DFT results

Calculations on the reaction WCl5 → WCl4* + Cl* (dissociative adsorption) on Ru(0001) surface, no adsorbates or surface termination groups (lateral cell area of 1.01 nm²) with r²SCAN+rVV10 yield a Bader charge of the reacting Ru atom at the transition state of 0.10 e, a Bader charge of the reacting W atom at the transition state of 1.61 e and a Bader charge of the reacting Cl atom at the transition state of -0.50 e.